Computed values

Formula, Symmetry, System, Functional, Remark, Result
rhombohedral CS14, R-3m, 2 GPa, r²SCAN+rVV10, -, hole mass (harmonic mean over directions) 2.326 m_e
trigonal BaHfAs2O8, P-3m1, -, LMBJ, -, hole mass (harmonic mean over directions) 2.586 m_e
CSe2, P42/mnm, at 2 GPa, mBJ, doubtful, hole mass (harmonic mean over directions) 0.655 m_e
monoclinic C22H14N2O2S, C2/c, -, r²SCAN+D3(BJ), doubtful, hole mass (harmonic mean over directions) 7.445 m_e
M'-type LuTaO4, -, -2% isotropic strain within the (100) plane, PBEsol, -, "hole mass (harmonic mean over directions) 1.779 m_e; energy relative to the unstrained cell 9.027 meV/atom; mean in-plane stress, positive in tension -5.928 GPa"
trigonal W4S2Se5Te, P3m1, -, LDA, -, hole mass (harmonic mean over directions) 1.141 m_e
tetragonal Cs4KCuO2Te, P4/mmm, -, PBEsol, doubtful, hole mass (harmonic mean over directions) 1.993 m_e
rhombohedral LaCrO3, -, +1.5% isotropic strain within the (10-10) plane, PBEsol, doubtful, hole mass (harmonic mean over directions) 5.508 m_e
hexagonal SrHOCl, P6_3mc, "(11-20)-plane biaxial strain: +2.25%, cell clamped out of plane", mBJ, doubtful, hole mass (harmonic mean over directions) 8.486 m_e
monoclinic SrTi3O7, P2_1/m, [100] axis strained uniaxially by +1%, r2SCAN, -, "hole mass (harmonic mean over directions) 2.349 m_e; energy relative to the unstrained cell 0.495 meV/atom; uniaxial stress, positive in tension 1.544 GPa"
monoclinic CdAl4SbAs3Se, Pm, +1.5% isotropic strain within the (100) plane, PBEsol, -, "hole mass (harmonic mean over directions) 0.242 m_e; energy relative to the unstrained cell 4.354 meV/atom; mean in-plane stress, positive in tension 1.877 GPa"
orthorhombic RbHg2GaTe4, I222, -, r2SCAN, -, hole mass (harmonic mean over directions) 1.027 m_e; shear modulus (Hill average) 8.11 GPa; Young's modulus (Hill average) 20.53 GPa; Poisson's ratio (Hill average) 0.266; longitudinal speed of sound in a polycrystal 2.090 km/s
CaO2, Pna21, -, PBEsol, doubtful, hole mass (harmonic mean over directions) 3.523 m_e
cubic Cd3ZnSe4, P-43m, -, PBEsol, -, hole mass (harmonic mean over directions) 0.158 m_e
monoclinic NiPdSn2S6, Cm, -, optB88-vdW, -, hole mass (harmonic mean over directions) 2.510 m_e
monoclinic C9H10As2, P2_1, -, LDA, -, hole mass (harmonic mean over directions) 4.719 m_e
tetragonal NaAu3ZrTe4, P-42m, -3.6% isotropic strain within the (100) plane, PBEsol, -, "hole mass (harmonic mean over directions) 0.666 m_e; energy relative to the unstrained cell 16.44 meV/atom; mean in-plane stress, positive in tension -2.496 GPa"
C9H7P3, P-1, "+2% biaxial strain in the (001) plane, other dimensions held", r²SCAN+D3(BJ), -, "hole mass (harmonic mean over directions) 2.318 m_e; energy relative to the unstrained cell 0.552 meV/atom; mean in-plane stress, positive in tension 0.343 GPa"
triclinic C22H2F10O2S3, P-1, -, HISS, doubtful, hole mass (harmonic mean over directions) 5.253 m_e
spinel ZnGa2O4, -, [001] axis strained uniaxially by +1.6%, PBEsol+U, doubtful, hole mass (harmonic mean over directions) 1.685 m_e
orthorhombic SrCaMgPAs, Cmc2_1, +2.4% isotropic strain within the (100) plane, mBEEF, -, "hole mass (harmonic mean over directions) 0.525 m_e; mean in-plane stress, positive in tension 2.064 GPa"
PbCd2SSe2, Imm2, -, PBEsol, doubtful, hole mass (harmonic mean over directions) 0.919 m_e
AuCN, P6mm, -, r²SCAN+D3(BJ), doubtful, hole mass (harmonic mean over directions) 0.518 m_e
rhombohedral Rb2InBiI6, R3, -, PBEsol, -, hole mass (harmonic mean over directions) 0.113 m_e; shear modulus (Hill average) 4.14 GPa; Young's modulus (Hill average) 11.25 GPa; elastic constant C11 20.99 GPa; elastic constant C12 12.75 GPa